First-principles data

| Compound | Symmetry | System | Method | Remark | Result |
|---|---|---|---|---|---|
| CaMn4Ge6 | I-42m | - | r2SCAN | - | density of electronic states g(E) within roughly 0.4 eV on either side of the Fermi level 0.515 states/eV per atom; spin polarization near EF -31.58 %; largest single-site spin moment (m_max) 2.344 Bohr magnetons |
| Sc2IrCu | Fm-3m | W substitutional on Sc, 1 in every 16 substituted | PBEsol | - | density of electronic states g(E) within roughly 0.4 eV on either side of the Fermi level 0.633 states/eV per atom |
| TaW3Mo2N6 | P3m1 | neutral N vacancy defect (site 3 of 6), cell size N_atoms = 48 | r2SCAN+D3(BJ) | - | density of electronic states g(E) within roughly 0.4 eV on either side of the Fermi level 0.622 states/eV per atom |
| NiAuZn6 | P4/mmm | - | SOGGA | - | density of electronic states g(E) within roughly 0.4 eV on either side of the Fermi level 0.288 states/eV per atom |
| Al4Hf2ZrC6 | R-3m | Ga substituting for Al (site 1 of 2), 1 in 16 | r2SCAN | - | density of electronic states g(E) within roughly 0.4 eV on either side of the Fermi level 0.118 states/eV per atom |
| LiMoOsAl | F-43m | neutral Al on the Li site, cell size N_atoms = 32 | r2SCAN | - | density of electronic states g(E) within roughly 0.4 eV on either side of the Fermi level 0.290 states/eV per atom |
| Ti2PdSi2 | P4/mbm | - | HSE06 | - | density of electronic states g(E) within roughly 0.4 eV on either side of the Fermi level 0.363 states/eV per atom |
| Ir4CuGa3 | I4/mmm | - | MS0 | - | density of electronic states g(E) within roughly 0.4 eV on either side of the Fermi level 0.385 states/eV per atom |
| orthorhombic Pt3Si | - | Ga substitutional on Si, 1 in every 8 substituted | HSE06 | - | density of electronic states g(E) within roughly 0.4 eV on either side of the Fermi level 0.215 states/eV per atom |
| CrPt5As | P4/mmm | Au substitutional on Pt (12-fold site), 1 in every 20 substituted | PBEsol | - | density of electronic states g(E) within roughly 0.4 eV on either side of the Fermi level 0.746 states/eV per atom; spin polarization near EF 66.94 %; M_tot per cell 13.48 Bohr magnetons; largest single-site spin moment (m_max) 3.037 Bohr magnetons |
| TaNb2 | Cmmm | neutral H interstitial, 24-atom cell | r2SCAN | - | density of electronic states g(E) within roughly 0.4 eV on either side of the Fermi level 1.224 states/eV per atom |
| Zr2Ta3Ir | P63/mmc | neutral Zr vacancy, 36-atom cell | r2SCAN | doubtful: the average over energy may be far from the value at the Fermi level itself, and can even change the other way | density of electronic states g(E) within roughly 0.4 eV on either side of the Fermi level 0.800 states/eV per atom |